Simulation summary

GGA-PBEsol gives S on the Se site (S(Se)) in In2Fe2CSe in P4mm (1 in 4) a substitution energy E_sub of -0.39 eV.